Computed values

orthorhombic VAu2 in Immm / HSE06 (remark: not the ground state; doubtful: it relaxed to a cell whose proportions differ from the given one's by over 8%) / density of electronic states g(E) within roughly 0.2 eV on either side of the Fermi level 0.334 states/eV per atom / spin polarization ratio near the Fermi energy -15.97 % / Voigt–Reuss–Hill shear modulus 37.83 GPa / Young's modulus (Voigt–Reuss–Hill average) 101.9 GPa / largest local spin magnetic moment μ_spin 2.544 Bohr magnetons / Poisson's ratio (Voigt–Reuss–Hill average) 0.347
orthorhombic NbCrCo in Imma, at 12 gigapascals / r²SCAN+rVV10 / density of electronic states g(E) within roughly 0.2 eV on either side of the Fermi level 1.181 states/eV per atom
cubic Li2CdIn in F-43m / HSE06 / density of electronic states g(E) within roughly 0.2 eV on either side of the Fermi level 0.226 states/eV per atom / average v_F 12.47 10⁵ m/s
tetragonal CaIr2As2 in I4/mmm, lattice fixed to that of SrIr2As2 / r2SCAN / density of electronic states g(E) within roughly 0.2 eV on either side of the Fermi level 0.395 states/eV per atom
monoclinic In2HgTe2 in P2_1/m / SG4 / density of electronic states g(E) within roughly 0.2 eV on either side of the Fermi level 0.374 states/eV per atom
orthorhombic ordered Hf0.25Ti0.75N in Pmm2 / PBEsol / density of electronic states g(E) within roughly 0.2 eV on either side of the Fermi level 0.330 states/eV per atom
tetragonal ZrTi2Cu in P4/mmm / PBEsol+SOC / density of electronic states g(E) within roughly 0.2 eV on either side of the Fermi level 1.054 states/eV per atom / average v_F 2.027 10⁵ m/s
tetragonal Ir2PdGa3 in P4/mmm, +3% [100]/[001] shear strain / r2SCAN / density of electronic states g(E) within roughly 0.2 eV on either side of the Fermi level 0.220 states/eV per atom / E_strain 1.850 meV/atom / shear stress 1.506 GPa
monoclinic KRbAuBr3Cl in Pm / PBEsol / density of electronic states g(E) within roughly 0.2 eV on either side of the Fermi level 0.382 states/eV per atom
cubic InSn in Pm-3m / PBEsol / density of electronic states g(E) within roughly 0.2 eV on either side of the Fermi level 0.535 states/eV per atom / average v_F 13.01 10⁵ m/s / ħω_p (directional average) 10.51 eV / directionally averaged resistivity–mean free path product 6.609 10⁻¹⁶ Ω m²
rhombohedral TiMoC in R-3m, lattice fixed to that of TiNbC / r2SCAN / density of electronic states g(E) within roughly 0.2 eV on either side of the Fermi level 0.895 states/eV per atom / ħω_p (directional average) 2.827 eV / in-plane Drude plasma frequency 3.097 eV / unscreened plasma frequency along c 2.191 eV / directionally averaged resistivity–mean free path product 14.41 10⁻¹⁶ Ω m² / resistivity–mean free path product in the basal plane 12.52 10⁻¹⁶ Ω m²
Heusler Co2MnGa in Fm-3m, +1.6% uniaxial strain along [110], other dimensions held / optB86b-vdW / density of electronic states g(E) within roughly 0.2 eV on either side of the Fermi level 0.601 states/eV per atom / average v_F 1.841 10⁵ m/s / spin polarization ratio near the Fermi energy 71.21 % / largest local spin magnetic moment μ_spin 2.712 Bohr magnetons [experiment: unstrained Co2MnGa (L21, Fm-3m): ordered moment 3 μB (for Mn)]
monoclinic ordered In1.5Al0.5Te3 in Cm / rVV10 / density of electronic states g(E) within roughly 0.2 eV on either side of the Fermi level 0.229 states/eV per atom
W2MoPd in P4/mmm / vdW-DF2 / density of electronic states g(E) within roughly 0.2 eV on either side of the Fermi level 1.042 states/eV per atom / average v_F 3.461 10⁵ m/s
Nb4CN in P-3m1 / PBEsol / density of electronic states g(E) within roughly 0.2 eV on either side of the Fermi level 0.404 states/eV per atom / Voigt–Reuss–Hill shear modulus 116.2 GPa / Young's modulus (Voigt–Reuss–Hill average) 300.5 GPa / elastic stiffness coefficient c11 435.8 GPa / elastic stiffness coefficient c12 139.1 GPa / elastic stiffness coefficient c13 151.4 GPa
cubic Y3InS in Pm-3m / r2SCAN / density of electronic states g(E) within roughly 0.2 eV on either side of the Fermi level 0.474 states/eV per atom / ħω_p (directional average) 3.140 eV / directionally averaged resistivity–mean free path product 24.38 10⁻¹⁶ Ω m²